Simulation summary

According to DFT (r2SCAN), a neutral vacancy on the W sublattice (v_{W}) in V11W2 [R-3m] (calculated in a cell of 52 atoms) has a density of states within about 0.4 eV of the Fermi level of 1.021 states/eV per atom.
At the hybrid DFT (HSE06) level, NdAlGe2 [P-3m1] shows a volume of 23.0 Å³/atom.
According to rVV10, NbSnTeS2Se [Cm] (remark: doubtful: the cell and its end members may not have kept one structure) has an energy of mixing from NbSnS3Se and NbSnTe3Se in the Pm structure of 25.29 meV/atom.
At the DFT (r2SCAN) level, Ta10CuPd [P-1] shows a density of states within about 0.4 eV of the Fermi level of 0.778 states/eV per atom and an energy of mixing from Ta5Cu and Ta5Pd in the C2/m structure of 5.915 meV/atom.